Calculated properties

Task: estimate the r²SCAN result for TiRh (Cmcm).
Answer: electronic density of states near the Fermi level (within about 0.2 eV) 0.535 states/eV per atom

Q: What does r²SCAN give for the (10-10) surface of Ti2Si (P-62m) (11.8 Å film)?
A: The electronic density of states near the Fermi level (within about 0.2 eV) is 0.846 states/eV per atom.

Task: estimate the WC result for a thin film exposing the (10-11) face of O2 Si1 (about 14 Å thick, with Se for the outermost O).
Answer: electron affinity 4.48 eV

Task: estimate the PET-OMat-S (machine-learned potential) result for a V_Mn[0] center in tetragonal Cu4 Mn1 Se4 (I-42m) (36-atom cell, from the pure elements).
Answer: ΔEf 1.01 eV

Q: What does GGA-PBEsol give for a V_O[0] center (next to 2 H) in monoclinic Ca1 H4 O6 Se1 (C2/c) (24-atom cell, from the pure elements)?
A: The ΔEf is 3.65 eV.

Task: estimate the revTPSS result for a Ru_Bi center (site 2 of 2) in beta-BiTaO₄ (1 in 4).
Answer: calculated energy gap between occupied and unoccupied states 0.603 eV

Task: estimate the r²SCAN result for AuInTe2 (I-42m).
Answer: formation energy -0.33 eV per atom

Task: estimate the HSE result for a neutral S vacancy (site 1 of 3) in Ba3Nb2S7 (I4/mmm) (24-atom cell) (remark: doubtful: the average over energy may be far from the value at the Fermi level itself, and can even change the other way).
Answer: electronic density of states near the Fermi level (within about 0.4 eV) 0.319 states/eV per atom